Calculated properties

[GGA-PBE] NaK5Se3 [No. 189]: E_form = -0.94 eV per atom
[TPSS] InTaS2 [No. 187] (remark: doubtful: it includes the strain energy of another functional's geometry): E_form = -0.87 eV per atom
[DFT-LDA] Sn2SSe3 [No. 156]: E_form = -0.37 eV per atom
[GGA-PBEsol] NiCuCoTi [No. 99]: E_form = -0.14 eV per atom
[rev-vdW-DF2] PbCdPCl [No. 156]: E_form = -0.21 eV per atom
[GGA-PBE] Ga3In2P2As3 [No. 44]: E_form = -0.29 eV per atom
[GGA-PBE] NiFeV2S2 [No. 6]: E_form = -0.35 eV per atom
[r²SCAN] yttrium tetraboride [No. 127]: E_form = -0.67 eV per atom [experiment: formation enthalpy = -261.7 kJ/mol, or -0.5425 eV/atom (UB4 type, 298 K, reaction calorimetry with Pt)]
[MACE-MPA-0 (machine-learned potential)] Pt7Si4 [P-6m2]: E_form = -0.44 eV per atom
[GGA-PBEsol] SnMgSSe [No. 160]: E_form = -0.85 eV per atom
[GGA-PBEsol] ScYSi2O7 [No. 5] (remark: doubtful: it includes the strain energy of another functional's geometry): E_form = -3.24 eV per atom
[GGA-PBE] niobium phosphide [No. 225] (remark: doubtful: it includes the strain energy of another functional's geometry): E_form = -0.63 eV per atom
[rev-vdW-DF2] Sn3ZnO4 [No. 99]: E_form = -1.36 eV per atom
[GGA-PBE] Si3As4 [No. 176]: E_form = 0.20 eV per atom
[PBE+D3(BJ)] Ta2WMoS8 [Cm]: E_form = -1.08 eV per atom
[DFT-LDA] SnVS4 [No. 164] (remark: doubtful: it includes the strain energy of another functional's geometry): E_form = -0.66 eV per atom